Q: What does PBE give for Hf2ZrCN2 (C2)?
A: The lattice constant a is 5.621 Å, the lattice constant b is 9.757 Å, the lattice constant c is 5.623 Å, the density is 11.14 g/cm³, the mean distance to the nearest neighbour is 2.274 Å and the β of the conventional cell is 109.3 °.

Q: What does PBEsol give for Sr2SnTiO6 (strontium tin titanium oxide) (Pmm2)?
A: The formation energy is -2.76 eV per atom.

Q: What does PBE give for CdZn3S4 (cadmium zinc sulfide) (P3m1)?
A: The electron effective mass is 0.16 electron masses.

Q: What does PBEsol give for MgHf2O5 (Cmcm) (-0.8% uniaxial strain along [010])?
A: The computed smallest direct gap is 4.907 eV.

Q: What does HSE06@PBE give for SnGeSi2O8 (Imm2) (at 10 GPa)?
A: The computed smallest direct gap is 4.955 eV.

Task: estimate the PW91 result for intermetallic IrCu (Pm-3m) (remark: doubtful: it includes the strain energy of another functional's geometry).
Answer: formation energy 0.33 eV per atom

Q: What does r²SCAN give for AgCuMnF6 (silver copper manganese fluoride) (P42nm)?
A: The largest spin moment on one atom is 4.190 μB.

Task: estimate the MACE-MPA-0 (machine-learned potential) result for PbNaO2 (lead sodium oxide) (P4/mmm).
Answer: volume 14.1 Å³ per atom

Q: What does LDA give for In4Cl3Br (P4/mmm) (remark: doubtful)?
A: The hole mass (harmonic mean over directions) is 0.179 m_e.

Q: What does rev-vdW-DF2 give for WTaSe4 (tungsten tantalum selenide) (P-6m2)?
A: The volume is 21.3 Å³ per atom.

Task: estimate the SevenNet-l3i5 (machine-learned potential) result for LaScSe3 (lanthanum scandium selenide) (P3m1) (remark: doubtful: it relaxed to a cell whose proportions differ from the given one's by over 8%).
Answer: lowest optical phonon at the zone centre (negative if imaginary) 42.64 cm⁻¹

Task: estimate the PET-OMat-S (machine-learned potential) result for ZrAlN2 (zirconium aluminum nitride) (P-3m1).
Answer: lowest optical phonon at the zone centre (negative if imaginary) 146.1 cm⁻¹

Q: What does PET-OMat-S (machine-learned potential) give for TaNb3N4 (tantalum niobium nitride) (C2) (C2 order with 38% unlike pairs)?
A: The energy relative to the C2 order with 50% unlike pairs is 0.388 meV/atom.

Q: What does PET-OMat-S (machine-learned potential) give for intermetallic Mg2ZnPd (Fm-3m)?
A: The formation energy is -0.42 eV per atom.

Task: estimate the PBE result for intermetallic Ru6Rh7Co (P3m1) (-2% biaxial strain in the (0001) plane).
Answer: lattice constant a 2.660 Å, lattice constant c 30.50 Å, density 12.31 g/cm³, mean distance to the nearest neighbour 2.637 Å, shortest distance from Ru to its first shell of neighbours 2.559 Å and longest distance from Ru to its first shell of neighbours 2.700 Å

Task: estimate the LAK result for NaLa2FeO6 (R-3) (+2% biaxial strain in the (11-20) plane).
Answer: magnetic moment 0.30 μB per atom